Crystal	System	Functional	Remark	Si 2p core-level binding-energy shift ΔEB from the average peak position inside the pristine silicon [eV]
SiO2 on (001) silicon	Si atom (bonded to 1 H at 1.49 Å and 3 Si at 2.31 to 2.53 Å; 3.9 Å from the defect's centre; 0.9 Å into the Si from the interface) at a regular Si-Si bond with added H (charge -1; 0.3 Å into the amorphous SiO2 from the interface) in a stack	r2SCAN ΔSCF on HSE06 geometries	atoms' shifts narrowly missed their lab check; one small model of the interface; the passivant doesn't stay bonded at the defect; the frozen core made Si's shifts 12% too large in test molecules	-1.03